Task: estimate the r2SCAN+rVV10 result for Zr6ZnSb (Fm-3m, cubic).
Answer: formation energy per atom -0.33 eV/atom

Task: estimate the DD-RSH-CAM with spin-orbit coupling result for anorpiment (As2S3) (P-1).
Answer: computed energy band gap 3.03 eV
Experiment gives As2S3 (amorphous) an optical gap of 2.4 eV (Tauc gap, bulk glass, approximate).